Simulation summary

| Crystal | Symmetry | System | Theory | Remark | Result | observed |
|---|---|---|---|---|---|---|
| YPd | Cmcm, #63 | - | optB88-vdW | - | ΔHf -1.0 eV per atom | YPd (phase not stated): formation enthalpy = -190 kJ/mol (298 K, high temperature calorimetry) |
| MgV2P2O10 | C2/m | - | PBEsol+SOC | - | magnetic moment 0.1 μB per atom | - |
| Lu6Se5 | C2/m, #12 | +1.6% biaxial strain in the (001) plane | r2SCAN+D3(BJ)-ATM | - | calculated VBM–CBM gap 0.0 eV | - |
| TlSeS | P21/c | - | rev-vdW-DF2 | doubtful: the cell's symmetry or starting geometry may have kept it from a lower structure | V/N 29 Å³ per atom | - |
| AgInSeTe | R3m, #160 | -2.4% biaxial strain in the (0001) plane | DFT-PBEsol | - | electronic DOS in a window of about ±0.2 eV centered on the Fermi energy 0.294 states/eV per atom; E_strained − E_unstrained 8.778 meV atom⁻¹; mean biaxial stress (tension positive) -1.773 GPa | - |
| PtZn7 | Fm-3m | +1% biaxial strain in the (110) plane | WC | - | electronic DOS in a window of about ±0.2 eV centered on the Fermi energy 0.220 states/eV per atom | - |
| ordered Mg0.75Zn0.25O | Pmmm, #47 | -1% biaxial strain in the (100) plane | DFT (LDA) | - | V/N 9 Å³ per atom | - |
| WHfS2Se2 | P3m1 | - | r2SCAN+rVV10 | - | volumetric mass density 7.454 g/cm^3; ⟨dNN⟩ 2.540 Å; lattice constant a 3.498 Å; unit-cell parameter c 12.28 Å; mean bond length between the Hf site and its 6 nearest neighbours 2.513 Å | - |
| Cu2As2SeS | Pc, #7 | - | rev-vdW-DF2 | - | V/N 18 Å³ per atom | - |
| Ag2InGaTe4 | I-42m, #121 | - | DFT (r2SCAN) | - | C33 58.95 GPa; C44 21.26 GPa; ν (Hill average) 0.342; isotropic aggregate VP 3.341 km s⁻¹; transverse wave speed cT in a polycrystalline solid 1.639 km s⁻¹; Debye temperature ΘD from the average sound velocity 172.1 K | - |
| MgScAg2 | P4/mmm, #123 | - | DFT-PBEsol | - | V/N 19 Å³ per atom | - |
| MgScAu | P-62m, #189 | - | hybrid DFT (HSE06) | - | electronic DOS in a window of about ±0.2 eV centered on the Fermi energy 0.716 states/eV per atom | - |